formula	space group	case	method	result
V2NbN	#12	-	r2SCAN+SOC	volume 12.4 Å^3/atom
Ti2VSi2	P4/mbm	+1% uniaxial strain along [110]	MS2	average DOS within approximately ±0.2 eV of the Fermi level 0.524 states/eV per atom